Computed values

compound & space group & functional & total magnetic moment per atom [Bohr magnetons per atom] \\
\hline
Ti₆Pd₅Sn & Cmmm, no. 65 & r2SCAN & 0.0 \\
Ba₃Sn₂MoO₉ & C2/m, no. 12 & r2SCAN+U & 0.0 \\
Eu2TlIn3 & P3m1 & r2SCAN & 2.3 \\
NpO(AsO4) & C2/c & r2SCAN & 0.0 \\
La6Y5Mg & Immm & r2SCAN & 0.0 \\
Sc₆Rh₂In & Immm, no. 71 & r2SCAN & 0.0 \\
SrMnC & P4/nmm, no. 129 & r2SCAN+rVV10 & 0.0 \\
Na₂MnSnCl₆ & R3, no. 146 & r2SCAN+U+rVV10 & 0.0 \\
MnSnO(PO₄) & P-1, no. 2 & r2SCAN+U & 0.0 \\
LiMgWF₆ & P-31c, no. 163 & r2SCAN+U & 0.0 \\
VRuPt3 & C2/m & r2SCAN & 0.0 \\
Sr₂Rh₄Sb₃As & P-4m2, no. 115 & r2SCAN & 0.0 \\
Co2Ti3Nb(PO4)6 & R3 & r2SCAN+U & 0.0 \\
Cs₂KEuCl₆ & Fm-3m, no. 225 & r2SCAN+rVV10 & 0.6 \\
Ti5Si3 & I4/mcm & r2SCAN & 0.0 \\
Ba₄GeSb & C2/c, no. 15 & r2SCAN & 0.1 \\
Cs₄ScNp₃S₈ & R-3m, no. 166 & r2SCAN+rVV10 & 0.8 \\
Ti2RhSn & P4/mmm & r2SCAN & 0.0 \\
Na₂HgNiF₇ & Imma, no. 74 & r2SCAN+U & 0.0 \\
BaLa₂VN₄ & Cmcm, no. 63 & r2SCAN & 0.1 \\
NbVPd₁₄ & P4/mmm, no. 123 & r2SCAN & 0.0 \\
K₂FeGeO₄ & I-4, no. 82 & r2SCAN+U & 0.0 \\
Cr₃GeC₂ & P6₃/mmc, no. 194 & r2SCAN & 0.3 \\
Cs₂Na(CO₃)₂ & R-3m, no. 166 & r2SCAN & 0.1 \\